tetragonal AgAlGeTe$_{4}$ (I$\bar{4}$, #82) by r2SCAN+rVV10 => phonon cutoff frequency 327 1/cm, highest long-wavelength LO phonon frequency ω$_{LO}$ 324 1/cm, DOS-weighted average phonon frequency ω$_{av}$ 136 1/cm, T$_{D}$ derived from the average phonon frequency 260 K, width of the widest forbidden frequency range between phonon bands 71 1/cm, vibrational zero-point energy 25.2 meV atom⁻¹
CaAu2Ge2 (I4/mmm) by r²SCAN => phonon cutoff frequency 252 1/cm, DOS-weighted average phonon frequency ω$_{av}$ 113 1/cm, T$_{D}$ derived from the average phonon frequency 216 K, width of the widest forbidden frequency range between phonon bands 65 1/cm, vibrational zero-point energy 20.9 meV atom⁻¹, constant-volume specific heat capacity at 298 K 0.209 J/(g K)
tetragonal MgFeCrO$_{4}$ (P4$_{1}$22, #91) by r2SCAN+U => phonon cutoff frequency 681 1/cm, highest long-wavelength LO phonon frequency ω$_{LO}$ 672 1/cm, DOS-weighted average phonon frequency ω$_{av}$ 395 1/cm, T$_{D}$ derived from the average phonon frequency 758 K, width of the widest forbidden frequency range between phonon bands 28 1/cm, vibrational zero-point energy 73.5 meV atom⁻¹
HfMn2 (P63/mmc) by r²SCAN => phonon cutoff frequency 328 1/cm, DOS-weighted average phonon frequency ω$_{av}$ 176 1/cm, T$_{D}$ derived from the average phonon frequency 337 K, width of the widest forbidden frequency range between phonon bands 0 1/cm, vibrational zero-point energy 32.6 meV atom⁻¹, constant-volume specific heat capacity at 298 K 0.243 J/(g K)
Bi3O4F (P2/c) by r²SCAN => phonon cutoff frequency 669 1/cm, highest long-wavelength LO phonon frequency ω$_{LO}$ 661 1/cm, DOS-weighted average phonon frequency ω$_{av}$ 248 1/cm, T$_{D}$ derived from the average phonon frequency 476 K, width of the widest forbidden frequency range between phonon bands 24 1/cm, vibrational zero-point energy 46.2 meV atom⁻¹
LiBaBS3 (P21/c) by r²SCAN => phonon cutoff frequency 882 1/cm, highest long-wavelength LO phonon frequency ω$_{LO}$ 882 1/cm, DOS-weighted average phonon frequency ω$_{av}$ 279 1/cm, T$_{D}$ derived from the average phonon frequency 535 K, width of the widest forbidden frequency range between phonon bands 332 1/cm, vibrational zero-point energy 51.8 meV atom⁻¹
monoclinic BaZrGe$_{2}$O$_{7}$ (C2, #5) by r²SCAN => phonon cutoff frequency 893 1/cm, highest long-wavelength LO phonon frequency ω$_{LO}$ 872 1/cm, DOS-weighted average phonon frequency ω$_{av}$ 367 1/cm, T$_{D}$ derived from the average phonon frequency 704 K, width of the widest forbidden frequency range between phonon bands 149 1/cm, vibrational zero-point energy 68.3 meV atom⁻¹
orthorhombic YVS$_{3}$ (Pnma, #62) by r²SCAN (remark: may be too low, without LO-TO splitting) => phonon cutoff frequency 345 1/cm
SbO2 (Pna21) by r²SCAN => phonon cutoff frequency 819 1/cm, highest long-wavelength LO phonon frequency ω$_{LO}$ 814 1/cm, DOS-weighted average phonon frequency ω$_{av}$ 362 1/cm, T$_{D}$ derived from the average phonon frequency 695 K, width of the widest forbidden frequency range between phonon bands 17 1/cm, vibrational zero-point energy 67.3 meV atom⁻¹
BaAg2Sn2 (I4/mmm) by r²SCAN => phonon cutoff frequency 160 1/cm, DOS-weighted average phonon frequency ω$_{av}$ 91 1/cm, T$_{D}$ derived from the average phonon frequency 175 K, width of the widest forbidden frequency range between phonon bands 9 1/cm, vibrational zero-point energy 16.9 meV atom⁻¹, constant-volume specific heat capacity at 298 K 0.207 J/(g K)
BiNi2FeO6 (R3) by r2SCAN+U => phonon cutoff frequency 631 1/cm, highest long-wavelength LO phonon frequency ω$_{LO}$ 612 1/cm, DOS-weighted average phonon frequency ω$_{av}$ 340 1/cm, T$_{D}$ derived from the average phonon frequency 653 K, width of the widest forbidden frequency range between phonon bands 15 1/cm, vibrational zero-point energy 63.3 meV atom⁻¹
orthorhombic Rb$_{2}$BiMoO$_{4}$(PO$_{4}$) (Ibca, #73) by r²SCAN => phonon cutoff frequency 1120 1/cm, DOS-weighted average phonon frequency ω$_{av}$ 358 1/cm, T$_{D}$ derived from the average phonon frequency 688 K, width of the widest forbidden frequency range between phonon bands 135 1/cm, vibrational zero-point energy 66.7 meV atom⁻¹, constant-volume specific heat capacity at 298 K 0.386 J/(g K)
orthorhombic Ca$_{4}$Mn$_{2}$O$_{7}$ (Cmce, #64) by r2SCAN+U => phonon cutoff frequency 793 1/cm, highest long-wavelength LO phonon frequency ω$_{LO}$ 793 1/cm, DOS-weighted average phonon frequency ω$_{av}$ 324 1/cm, T$_{D}$ derived from the average phonon frequency 621 K, width of the widest forbidden frequency range between phonon bands 0 1/cm, vibrational zero-point energy 60.2 meV atom⁻¹
trigonal LaO₆SbSn (P312) by r²SCAN => phonon cutoff frequency 683 1/cm, highest long-wavelength LO phonon frequency ω$_{LO}$ 682 1/cm, DOS-weighted average phonon frequency ω$_{av}$ 358 1/cm, T$_{D}$ derived from the average phonon frequency 688 K, width of the widest forbidden frequency range between phonon bands 64 1/cm, vibrational zero-point energy 66.7 meV atom⁻¹
orthorhombic CuS$_{2}$F (C222$_{1}$, #20) by r2SCAN+rVV10 => phonon cutoff frequency 655 1/cm, DOS-weighted average phonon frequency ω$_{av}$ 239 1/cm, T$_{D}$ derived from the average phonon frequency 458 K, width of the widest forbidden frequency range between phonon bands 175 1/cm, vibrational zero-point energy 44.4 meV atom⁻¹, constant-volume specific heat capacity at 298 K 0.595 J/(g K)
monoclinic NaSbF$_{4}$ (P2$_{1}$/c, #14) by r2SCAN+rVV10 => phonon cutoff frequency 577 1/cm, highest long-wavelength LO phonon frequency ω$_{LO}$ 577 1/cm, DOS-weighted average phonon frequency ω$_{av}$ 240 1/cm, T$_{D}$ derived from the average phonon frequency 460 K, width of the widest forbidden frequency range between phonon bands 13 1/cm, vibrational zero-point energy 44.6 meV atom⁻¹
cubic CuInCr$_{4}$S$_{8}$ (F$\bar{4}$3m, #216) by r²SCAN => phonon cutoff frequency 407 1/cm, DOS-weighted average phonon frequency ω$_{av}$ 244 1/cm, T$_{D}$ derived from the average phonon frequency 467 K, width of the widest forbidden frequency range between phonon bands 0 1/cm, vibrational zero-point energy 45.3 meV atom⁻¹, constant-volume specific heat capacity at 298 K 0.478 J/(g K)
beta-HgS (F-43m) by r2SCAN+rVV10 (remark: may be too low, without LO-TO splitting) => phonon cutoff frequency 291 1/cm
monoclinic Sr$_{2}$VO$_{3}$(PO$_{4}$) (Cm, #8) by r²SCAN => phonon cutoff frequency 1131 1/cm, highest long-wavelength LO phonon frequency ω$_{LO}$ 1131 1/cm, DOS-weighted average phonon frequency ω$_{av}$ 409 1/cm, T$_{D}$ derived from the average phonon frequency 784 K, width of the widest forbidden frequency range between phonon bands 207 1/cm, vibrational zero-point energy 76.0 meV atom⁻¹
AlTaS4 (P2/m) by r2SCAN+rVV10 (remark: has imaginary modes; may be too low, without LO-TO splitting) => phonon cutoff frequency 426 1/cm
orthorhombic DyFeO$_{3}$ by r2SCAN+U => phonon cutoff frequency 655 1/cm, DOS-weighted average phonon frequency ω$_{av}$ 330 1/cm, T$_{D}$ derived from the average phonon frequency 633 K, width of the widest forbidden frequency range between phonon bands 34 1/cm, vibrational zero-point energy 61.4 meV atom⁻¹, constant-volume specific heat capacity at 298 K 0.371 J/(g K)
trigonal Li$_{3}$CeSb$_{2}$ (P$\bar{3}$m1, #164) by r²SCAN (remark: may be too low, without LO-TO splitting) => phonon cutoff frequency 386 1/cm
monoclinic Ba$_{2}$SiTe$_{2}$Se$_{2}$ (P2$_{1}$/m, #11) by r2SCAN+rVV10 => phonon cutoff frequency 422 1/cm, highest long-wavelength LO phonon frequency ω$_{LO}$ 422 1/cm, DOS-weighted average phonon frequency ω$_{av}$ 135 1/cm, T$_{D}$ derived from the average phonon frequency 259 K, width of the widest forbidden frequency range between phonon bands 164 1/cm, vibrational zero-point energy 25.1 meV atom⁻¹
hexagonal CoNb$_{3}$S$_{6}$ (P6$_{3}$22, #182) by r²SCAN => phonon cutoff frequency 417 1/cm, DOS-weighted average phonon frequency ω$_{av}$ 259 1/cm, T$_{D}$ derived from the average phonon frequency 496 K, width of the widest forbidden frequency range between phonon bands 67 1/cm, vibrational zero-point energy 48.1 meV atom⁻¹, constant-volume specific heat capacity at 298 K 0.409 J/(g K)